silicon carbide [F-43m, No. 216], phosphorus on the carbon sublattice at the C-core 30° Shockley partial dislocation, Burgers vector 1/6⟨112⟩, line along ⟨110⟩, glide plane (111), core structure: glide set, with its core atoms paired along the line, one defect per 12.3 Å of line
functional: r2SCAN
remark: this method missed its lab check in Si
segregation energy to the dislocation for charge state +1, sign chosen so that positive means attraction: 1.24 eV